Computed values

low quartz (SiO2), defect pair of interstitial copper and carbon on the silicon site, charge 0, spin 1/2, about C2 symmetry, nucleus: Si with 4 O at 1.59 to 1.67 Å, 3.76 Å from the atom with the most spin, mean of 2 alike by HSE06 (remark: the isotropic part lacks core polarization) → isotropic hyperfine interaction with the ²⁹Si nucleus 0.83 MHz, silicon-29 dipolar hyperfine coupling constant (A∥ − A_iso)/2 -0.29 MHz
diamond cubic Si (Fd-3m), C on Si's site next to a vacancy of Si, charge -1, spin 1/2, about Cs symmetry, nucleus: Si with 3 Si at 2.33 to 2.34 Å, with the most spin by DD-PBE0 on HSE06 geometries (remark: the isotropic part lacks core polarization) → isotropic hyperfine interaction with the ²⁹Si nucleus -263 MHz, silicon-29 dipolar hyperfine coupling constant (A∥ − A_iso)/2 -52.4 MHz
sinoite (Si2N2O), defect pair of an oxygen vacancy and carbon on the nitrogen site, charge 0, spin 1/2, about C1 symmetry, nucleus: Si with 2 N at 1.76 to 1.77 Å and 1 C at 1.84 Å, 1.84 Å from the atom with the most spin by DD-PBE0 on HSE06 geometries (remark: the isotropic part lacks core polarization) → isotropic hyperfine interaction with the ²⁹Si nucleus 41.7 MHz, silicon-29 dipolar hyperfine coupling constant (A∥ − A_iso)/2 0.88 MHz
beta-Si3N4, defect pair of oxygen on the nitrogen site and carbon on the silicon site, charge 0, spin 1/2, on the N site with 3 Si at a mean 1.73 Å, about Cs symmetry, nucleus: Si with 4 N at 1.72 to 1.77 Å, 2.79 Å from the atom with the most spin, mean of 2 alike by r2SCAN on HSE06 geometries (remark: the isotropic part lacks core polarization) → isotropic hyperfine interaction with the ²⁹Si nucleus -4.42 MHz, silicon-29 dipolar hyperfine coupling constant (A∥ − A_iso)/2 -1.28 MHz
4H-SiC, nickel on the silicon site, 4H polytype, charge -2, spin 1, on the hexagonal site of Si, about C3v symmetry, nucleus: Si with 4 C at 1.82 to 1.91 Å, 3.1 Å from the atom with the most spin, mean of 3 alike by r2SCAN on HSE06 geometries (remark: the isotropic part lacks core polarization) → isotropic hyperfine interaction with the ²⁹Si nucleus 4.44 MHz, silicon-29 dipolar hyperfine coupling constant (A∥ − A_iso)/2 -0.66 MHz